DFT results

Crystal, Space group, Method, Result
lanthanum oxytelluride (La2O2Te), P-3m1, HSE06, calculated lowest direct bandgap 2.17 eV
magnesium aluminum telluride (MgAl2Te4), I-4, HSE06, calculated lowest direct bandgap 3.02 eV; calculated band gap with SOC 2.70 eV; density 4.26 g/cm3; formation energy ΔE_cp relative to the most competing phases -8 meV atom⁻¹
hafnium telluride (HfTe4), P2_1/m, HSE06, calculated lowest direct bandgap 0.75 eV
ZrSb12O20, I23, r²SCANh, calculated lowest direct bandgap 3.65 eV; calculated band gap with SOC 3.32 eV; density 6.20 g/cm3; formation energy ΔE_cp relative to the most competing phases 145 meV atom⁻¹
La2N2S, C2/c, HSE06, calculated lowest direct bandgap 1.38 eV
potassium strontium orthovanadate (KSrVO4), Pnma, HSE06, calculated lowest direct bandgap 5.52 eV; calculated band gap with SOC 5.52 eV
La3WO9B, P6_3, HSE06, calculated lowest direct bandgap 4.98 eV; calculated band gap with SOC 4.92 eV; density 6.61 g/cm3; formation energy ΔE_cp relative to the most competing phases -13 meV atom⁻¹
AlSiS, R-3m, HSE06, calculated lowest direct bandgap 2.14 eV; density 2.09 g/cm3; formation energy ΔE_cp relative to the most competing phases 3 meV atom⁻¹
magnesium cadmium zinc sulfide (Mg2CdZnS4), I-42m, HSE06, calculated lowest direct bandgap 3.50 eV
Ca3HgO4, Pmmn, HSE06, calculated lowest direct bandgap 2.94 eV
lead titanium oxide (PbTi2O6), Pbcn, HSE06, calculated lowest direct bandgap 3.38 eV
actinium palladium oxide (Ac5Pd2O12), C2/m, HSE06, calculated lowest direct bandgap 0.25 eV
dolomite-type barium titanium borate, R-3, HSE06, calculated lowest direct bandgap 4.24 eV
cubic pyrochlore calcium pyroniobate, -, r2SCAN, calculated lowest direct bandgap 1.98 eV
Cu2HgSiS4, I-42m, HSE06, calculated lowest direct bandgap 1.59 eV; calculated band gap with SOC 1.58 eV
BeZnGe2N4, I-4, r2SCAN, calculated lowest direct bandgap 2.91 eV